| Crystal | Case | Method | Remark | Thermochemical threshold E_th(0 K) [eV] |
|---|---|---|---|---|
| gas-phase dissociative electron attachment e⁻ + MeOH → CH3 + OH⁻ | parent molecule: methanol | CCSD(T)//ωB97X-D3(BJ) | not checked against measurements | 2.08 |
| gas-phase ion-pair formation e⁻ + Ir(CO)(CNMe) → Ir(CO)⁺ + CNMe⁻ (as loosely held pieces) + e⁻ | CNMe: methyl isocyanide | r2SCAN-D4//ωB97X-D3(BJ) | not checked against measurements | 11.34 |
| gas-phase electron-impact dissociative ionization CrO2F + e⁻ → O⁺ + CrOF + 2e⁻ | - | r2SCAN-D4//ωB97X-D3(BJ) | not checked against measurements; the double hybrid and the other functionals disagree | 18.83 |
| EI fragmentation Nb(SH)5 + e⁻ → [SH]⁺ + Nb(SH)4 + 2e⁻ (gas phase) | - | B2GP-PLYP-D3(BJ)//ωB97X-D3(BJ) | not checked against measurements | 12.50 |
| gas-phase DEA reaction Si(SiCl3)Cl2 + e⁻ → Si(SiCl3)Cl⁻ + Cl | - | B2GP-PLYP-D3(BJ)//ωB97X-D3(BJ) | not checked against measurements | 1.16 |
| the gas-phase dissociative ionization e⁻ + OsS → Os + S⁺ + 2 e⁻ | - | CCSD(T)//ωB97X-D3(BJ) | not checked against measurements; includes a large, rough spin-orbit shift | 14.14 |
| AlF3⁻ production from (AlF3)2(g) by electron attachment with loss of neutral AlF3 | - | r2SCAN-D4//ωB97X-D3(BJ) | not checked against measurements | 1.10 |
| electron-impact cracking of SiHClI2 gas to SiClI2⁺ + H + 2e⁻ | - | B2GP-PLYP-D3(BJ)//ωB97X-D3(BJ) | not checked against measurements | 10.87 |
| the gas-phase dissociative electron attachment e⁻ + MoSCl → MoS⁻ + Cl | - | ωB97M-V//ωB97X-D3(BJ) | not checked against measurements | 2.90 |
| gas-phase dissociative electron attachment e⁻ + SiEt → Si⁻ + C2H5 | - | CCSD(T)//ωB97X-D3(BJ) | not checked against measurements | 1.37 |
| ion-pair production in the gas phase (e + ZrCl(OH)2 → Zr(OH)2⁺ + Cl⁻ + e) | - | CCSD(T)//ωB97X-D3(BJ) | not checked against measurements | 8.11 |
| the gas-phase dissociative electron attachment e⁻ + WF(OH) → W(OH)⁻ + F | - | ωB97M-V//ωB97X-D3(BJ) | not checked against measurements; a ground state's spin is unsure | 5.57 |
| the gas-phase dissociative ionization e⁻ + Rh(CO)4 → Rh(CO)3 + CO⁺ + 2 e⁻ | - | B2GP-PLYP-D3(BJ)//ωB97X-D3(BJ) | not checked against measurements | 15.07 |
| the gas-phase dissociative electron attachment e⁻ + PH(tBu) → PH⁻ + tBu | - | CCSD(T)//ωB97X-D3(BJ) | not checked against measurements | 1.63 |
| the gas-phase dissociative electron attachment e⁻ + n-C3F7OCH3 → CH3OCFCF2CF3⁻ + F | parent molecule: heptafluoropropyl methyl ether | PBE0-D3(BJ)//ωB97X-D3(BJ) | not checked against measurements | 3.60 |
| the gas-phase dissociative electron attachment e⁻ + Co(C2Me2)(CO)(NO) → Co(C2Me2)(CO) + NO⁻ | C2Me2: 2-butyne | r2SCAN-D4//ωB97X-D3(BJ) | not checked against measurements | 2.40 |
| gas-phase dissociative ionization e⁻ + Sn(NEtMe) → Sn⁺ + NEtMe + 2 e⁻ | - | r2SCAN-D4//ωB97X-D3(BJ) | not checked against measurements | 9.65 |
| gas-phase DEA pathway of TeCl(NCO) with TeCl⁻ as the ionic fragment and NCO as the neutral fragment | - | r2SCAN-D4//ωB97X-D3(BJ) | not checked against measurements | 0.15 |
| the gas-phase dissociative electron attachment e⁻ + Ni(CO)3(NH3) → Ni(CO)3⁻ + NH3 | - | PBE0-D3(BJ)//ωB97X-D3(BJ) | not checked against measurements | -0.60 |
| ion-pair production in the gas phase (e + SnF3(OH) → SnF2(OH)⁺ + F⁻ + e) | - | r2SCAN-D4//ωB97X-D3(BJ) | not checked against measurements | 10.71 |
| gas-phase negative ion formation via e⁻ + RuH2Cl → RuH2 + Cl⁻ | - | B2GP-PLYP-D3(BJ)//ωB97X-D3(BJ) | not checked against measurements; a species has a lower, rearranged form | -0.10 |
| gas-phase dissociative ionization e⁻ + LaEtCl2 → LaEtCl + Cl⁺ + 2 e⁻ | - | ωB97M-V//ωB97X-D3(BJ) | not checked against measurements | 18.46 |
| gas-phase dissociative ionization e⁻ + RhCp(CO)(py) → RhCp(py)⁺ (rearranged) + CO + 2 e⁻ | py: pyridine | r2SCAN-D4//ωB97X-D3(BJ) | not checked against measurements | 8.01 |
| gas-phase ion-pair formation e⁻ + GeMe(OMe)3 → GeMe(OMe)2⁺ + OCH3⁻ + e⁻ | - | PBE0-D3(BJ)//ωB97X-D3(BJ) | not checked against measurements | 8.96 |